DFT results

Q: What does r2SCAN+rVV10 give for EtOH adsorbed on chlorinated monoclinic HfO2(-111), with 2.3 terminal Cl and 6.9 bridging Cl per nm² (molecularly adsorbed at 0.76 per nm²)?
A: The shortest bond from adsorbate O to surface Hf is 2.41 Å, the min. d(H···Cl), H-bond with the adsorbed molecule's O-H as the donor is 2.21 Å, the largest change in carbon-oxygen bond length on adsorption is 0.023 Å and the largest change in oxygen-hydrogen bond length on adsorption is 0.020 Å.